Computed values

We ran ωB97M-V/SMD//B3LYP-D4 on the first intermediate in the aqueous cleavage of the Ge-Ge bond of Ge(SiH3)2(OH)-GeH3 (a cluster model of SiGe) by water (3 further explicit waters, in pure water, associative path; at this point: adduct) and found that its Wiberg bond order (WBO) of the germanium–germanium bond to the leaving group is 0.73, its IAO net charge q(Ge) of the central atom is 0.55 e and its IAO charge q(Ge) of the leaving atom is 0.01 e.

We ran ωB97M-V/SMD//B3LYP-D4 on the first transition state in the aqueous cleavage of the Ge-Ge bond of Ge(GeH3)(OH)2-GeH3 (a cluster model of germanium) by water (helped by H3PO4) (3 further explicit waters, etchant at 1 mol/L, direct path with no adduct; at this point: Ge-O forms, Ge-Ge breaks and H transfer) and found that its Wiberg bond order (WBO) of the germanium–germanium bond to the leaving group is 0.16, its IAO net charge q(Ge) of the central atom is 1.27 e, its IAO charge q(Ge) of the leaving atom is -0.38 e and its Wiberg bond index of the forming Ge–O bond is 0.69.

We ran ωB97M-V/SMD//B3LYP-D4 on the first intermediate in the aqueous cleavage of the Ge-Ge bond of GeH2F-GeH3 (a cluster model of germanium) by OH⁻ (3 further explicit waters, etchant at 1 mol/L, associative path; at this point: adduct) and found that its Wiberg bond order (WBO) of the germanium–germanium bond to the leaving group is 0.96, its IAO net charge q(Ge) of the central atom is 0.71 e, its IAO charge q(Ge) of the leaving atom is 0.23 e and its Ge-O Wiberg bond order (new bond) is 0.54.

We ran ωB97M-V/SMD//B3LYP-D4 on the first intermediate in the aqueous cleavage of the Ge-Ge bond of GeH(OH)2-GeH3 (a cluster model of germanium) by HF (3 further explicit waters, etchant at 1 mol/L, associative path; at this point: adduct) and found that its Wiberg bond order (WBO) of the germanium–germanium bond to the leaving group is 0.93, its IAO net charge q(Ge) of the central atom is 1.08 e, its IAO charge q(Ge) of the leaving atom is 0.24 e and its Ge-F Wiberg bond order (new bond) is 0.37.

We ran ωB97M-V/SMD//B3LYP-D4 on the intermediate in the aqueous cleavage of the Ge-Ge bond of GeH(SiH3)2-GeH3 (a cluster model of SiGe) by OH⁻ (3 further explicit waters, etchant at 1 mol/L, direct path with no adduct; at this point: with the bond broken and a new group on the center) and found that its Wiberg bond order (WBO) of the germanium–germanium bond to the leaving group is 0.29, its IAO net charge q(Ge) of the central atom is 0.38 e, its IAO charge q(Ge) of the leaving atom is -0.27 e and its Ge-O Wiberg bond order (new bond) is 0.55.

When the second intermediate in the aqueous cleavage of the Ge-Ge bond of GeHF2-GeH3 (a cluster model of germanium) by F⁻ (3 further explicit waters, etchant at 1 mol/L, associative path; at this point: adduct) is calculated with ωB97M-V/SMD//B3LYP-D4, the Wiberg bond order (WBO) of the germanium–germanium bond to the leaving group is 0.86, the IAO net charge q(Ge) of the central atom is 1.21 e, the IAO charge q(Ge) of the leaving atom is 0.15 e and the Ge-O Wiberg bond order (new bond) is 0.29.

We ran ωB97M-V/SMD//B3LYP-D4 on the second transition state in the aqueous oxidation of the Ge-Ge bond of GeH2F-GeH3 (a cluster model of germanium) by HO2⁻ (3 further explicit waters, etchant at 1 mol/L, multistep oxidation; at this point: Ge-O forms, Ge-Ge breaks and O-O breaks) (remark: probably too high, as this functional overestimates saddles with a long O-O bond) and found that its Wiberg bond order (WBO) of the germanium–germanium bond to the leaving group is 0.62, its IAO net charge q(Ge) of the central atom is 0.92 e and its IAO charge q(Ge) of the leaving atom is 0.19 e.

We ran ωB97M-V/SMD//B3LYP-D4 on the intermediate in the aqueous oxidation of the Ge-Ge bond of GeH(GeH3)F-GeH3 (a cluster model of germanium) by H2O2 (3 further explicit waters, etchant at 1 mol/L, multistep oxidation; at this point: adduct) and found that its Wiberg bond order (WBO) of the germanium–germanium bond to the leaving group is 0.95, its IAO net charge q(Ge) of the central atom is 0.58 e, its IAO charge q(Ge) of the leaving atom is 0.24 e and its Ge-O Wiberg bond order (new bond) is 0.44.

We ran ωB97M-V/SMD//B3LYP-D4 on the first transition state in the aqueous oxidation of the Ge-Ge bond of GeH2(OH)-GeH3 (a cluster model of germanium) by peracetic acid (3 further explicit waters, etchant at 1 mol/L, multistep oxidation; at this point: Ge-O forms and 4 H transfers) and found that its Wiberg bond order (WBO) of the germanium–germanium bond to the leaving group is 0.96, its IAO net charge q(Ge) of the central atom is 0.67 e, its IAO charge q(Ge) of the leaving atom is 0.24 e and its Wiberg bond index of the forming Ge–O bond is 0.28.